formula & symmetry & method & result \\
\hline
C$_{18}$H$_{20}$CuN$_6$O$_8$ & P$\bar{1}$, no. 2 & r²SCAN+rVV10 & shear modulus 11.6 GPa; Young's modulus 30.4 GPa; Poisson ratio 0.31; density 1.84 g/cm³; hydrostatic bulk modulus 16.7 GPa; universal anisotropy index 12 \\
Ca$_6$As$_2$NS & P2$_1$/c, no. 14 & r²SCAN & mean Bader basin volume (Ca) 15.3 Å³; mean Bader basin volume (As) 47.5 Å³; mean Bader basin volume (N) 22.5 Å³; mean Bader basin volume (S) 33.8 Å³ \\